PET-OMat-S (machine-learned potential) run on FeCoC [P2_12_12, #18], 2 + 2 superlattice finished: polycrystalline shear modulus in the Voigt-Reuss-Hill approximation = 90.58 GPa, Young's modulus (Voigt–Reuss–Hill average) = 239.8 GPa, Poisson's ratio (Voigt–Reuss–Hill average) = 0.324, longitudinal sound velocity vl (polycrystalline) = 6.788 km/s, polycrystalline shear wave velocity = 3.464 km/s, θD^el = 549.5 K